## thermal ALD of Mo on Mo(110) using Mo(acac)3 and N2H4, doses: 10 Pa for 2 s then 100 Pa for 10 s, with 5 s purges, acac: acetylacetonate
a mean-field microkinetic model on r2SCAN+rVV10//rev-vdW-DF2 (worse than guessing on published processes) results
remark: this model missed its lab check; the precursor already loosens a ligand as it lands; the model has no sink for the precursor's carbon, so any that stays limits growth; saturation is unsure, as dense layers rebuild the surface; no growth of Mo, with solid MoN favoured; that may be false, as this functional puts deposition too far uphill
net Mo deposition per ALD cycle at 400 °C: 0.00 atoms/nm²

## thermal atomic layer deposition of Mo3Si from MoO2Br2, followed by SiCl4 and then H2, on the Si-terminated Mo3Si(110) surface, doses: 10 Pa for 2 s then 100 Pa for 10 s then 100 Pa for 10 s, with 5 s purges
a mean-field microkinetic model on optB88-vdW//rev-vdW-DF2 (worse than guessing on published processes) results
remark: this model missed its lab check; saturation is unsure, as dense layers rebuild the surface; no growth of Mo3Si, with solid SiO2 favoured; that may be false, as this functional puts deposition too far uphill
net Mo deposition per ALD cycle at 400 °C: 0.12 atoms/nm²
net Si deposition per ALD cycle at 400 °C: 0.036 atoms/nm²

## thermal atomic layer deposition of MoSi2 from MoOCl4 followed by SiH3N(CH3)2 on the Si-terminated (112) surface of tetragonal MoSi2, doses: 10 Pa for 2 s then 100 Pa for 10 s, with 5 s purges
a mean-field microkinetic model on RPBE//rev-vdW-DF2 (worse than guessing on published processes) results
remark: this model missed its lab check; some by-products' volatility is assumed; saturation is unsure, as dense layers rebuild the surface; etching; that may be false, as this functional puts deposition too far uphill; the amount may depend on the film's assumed reach; etching may be this functional's error
net Mo deposition per ALD cycle at 300 °C: -5.0 atoms/nm²
net Si deposition per ALD cycle at 300 °C: -10 atoms/nm²
net Mo deposition per ALD cycle at 400 °C: -5.0 atoms/nm²
net Si deposition per ALD cycle at 400 °C: -10 atoms/nm²